Calculated properties

| formula | symmetry | case | method | result |
|---|---|---|---|---|
| CuInO₂ | R3m | - | DFT (PBEsol) | density of states within about 0.2 eV of the Fermi energy 0.382 states/eV per atom; average band velocity magnitude at EF 1.916 10⁵ m/s |
| MgFeClBr₃ | - | isolated sheet | r2SCAN meta-GGA | largest on-site spin moment 3.581 Bohr magnetons |
| CoP | - | thin (100)-oriented layer, ~8 Å thick | DFT-LDA | density of states within about 0.2 eV of the Fermi energy 0.673 states/eV per atom |
| WMo₂ | Fmmm | - | MACE-MPA-0 (machine-learned potential) | cell volume per atom 16 Å³/atom |